Calculated properties

| crystal | space group | case | theory | remark | result |
|---|---|---|---|---|---|
| Ga3Al2P2Sb3 | R3m | neutral Sb-on-Ga antisite (next to 1 P and 3 Sb), 30-atom cell | HSE06 | doubtful: the average over energy may be far from the value at the Fermi level itself, and can even change the other way | density of states within about 0.4 eV of the Fermi energy 0.061 states/eV per atom |
| AgCuIn4 | Cccm | - | r2SCAN | - | unit-cell parameter a 5.427 Å; b lattice parameter 9.528 Å; c 9.701 Å |